compound, symmetry, method, result
orthorhombic EuCo₂Ga₃, "Cmcm, No. 63", DFT (r2SCAN), C44 68.1 GPa; C55 56.1 GPa; C66 36.0 GPa
Ba4RhPd, C2/c, r2SCAN+rVV10, C11 34.0 GPa; C12 10.5 GPa; C13 11.8 GPa; C22 13.3 GPa; C23 1.9 GPa; C33 33.9 GPa
rhombohedral Ca₃YRhO₆, "R-3c, No. 167", DFT (r2SCAN), C11 177 GPa; C12 92.6 GPa; C13 83.0 GPa; C33 289 GPa; C44 71.8 GPa; C14 17.1 GPa
orthorhombic Ag₂SnGeS₄, "Pmn2₁, No. 31", DFT (r2SCAN), C11 119 GPa; C12 30.5 GPa; C13 31.4 GPa; C22 59.0 GPa; C23 21.7 GPa; C33 70.7 GPa